chalcopyrite AgAlS2 [I-42d], +2.4% biaxial strain in the (110) plane | PBEsol on HSE06 bands with spin–orbit coupling | mean mobility of electrons over crystal directions at 300 K 301.6 cm2/V·s | electron mobility at 300 K averaged over directions in the strained plane 303.5 cm2/V·s | out-of-plane electron mobility at 300 K under in-plane strain 297.8 cm2/V·s
ZnN₂F₂ [C2/m, no. 12] | vdW-DF2 | atomic volume 14.8 Å3/atom
Ge₃Bi₂Se₂Te₄ [R3m, no. 160] | HSE12s (remark: doubtful: the gap is so narrow that the bands may be crossed or inverted) | calculated Eg^dir 0.549 eV
Bi₄Sr₃BaCs₄ [I4̄2m, no. 121], +1.6% biaxial strain in (001), no Poisson relaxation | DFT-HSE06 (remark: without LO-TO splitting) | ω_max(Γ) 128 cm-1
ZrSnS2Te2 [P3m1] | rVV10 | elastic stiffness coefficient c33 29.36 GPa | elastic stiffness coefficient c44 7.95 GPa | Voigt-Reuss-Hill Poisson ratio ν_VRH 0.337
β-SeO₂ | PBE0 | calculated Eg^dir 6.176 eV
Pt₂ScLa [Amm2, no. 38] | DFT-r2SCAN | formation energy from the elements -1.21 eV atom⁻¹
IO2F [Cc], +3% biaxial strain in the (010) plane | G0W0+BSE | electron–hole binding energy of the lowest direct excitonic state 0.891 eV | first bright exciton energy EX 3.326 eV | refractive index at 589 nm including excitonic effects 2.201